{"formula": "Rb2LiIrH6", "sg": "P-3m1, No. 164", "xc": "HSEsol+SOC", "calculated bandgap [eV]": 4.30}
{"formula": "Ag2BaFeV2O8", "sg": "P-3m1, No. 164", "xc": "DFT-HSE06", "highest spin magnetic moment among all atomic sites [Bohr magnetons]": 3.652}